ordered NiBr1.25Cl0.75 [No. 1] was studied in rVV10, where its ΔH_f equals -0.57 eV/atom.
Within HSE06, Hf4SiN2 [No. 63] is found to have a D(E) averaged from about 0.4 eV below to about 0.4 eV above E_F of 0.292 states/eV per atom.
Within SevenNet-l3i5+D3(BJ) (machine-learned potential), a neutral Zr vacancy in CsCuZrSe3 [Cmcm] (36-atom cell, from the pure elements) is found to have a formation energy of 5.77 eV.
Mg2BeCd3Te6 [P3m1] was studied in PBEsol (remark: doubtful), where its direction-averaged optical dielectric constant equals 7.452 and its n_∞ (orientational average) equals 2.730.